According to DFT-HSE06, a vacant hafnium site (Va(Hf)) in baddeleyite-type hafnium(IV) oxide (charge +1, spin 1/2, about C1 symmetry, nucleus: Hf with 7 O at 2.02 to 2.24 Å, 4.22 Å from the atom with the most spin) (remark: a lower, rearranged state exists; the state is in doubt; the isotropic part lacks core polarization) has a ¹⁷⁷Hf A-tensor eigenvalue of smallest magnitude of 27.2 MHz, an intermediate-magnitude principal value of the ¹⁷⁷Hf hyperfine tensor of 27.4 MHz and a ¹⁷⁷Hf principal hyperfine coupling constant (largest in magnitude) of 41.9 MHz.